Computed values

LiAgTa2O6 in R3 by DFT (r2SCAN) => theoretical direct gap E_g,dir 2.806 eV
tetragonal ordered KGa0.5Al0.5O2 in I-4 by DFT (r2SCAN) (remark: without LO-TO splitting) => maximum zone-center phonon frequency (no LO-TO splitting) 823 1/cm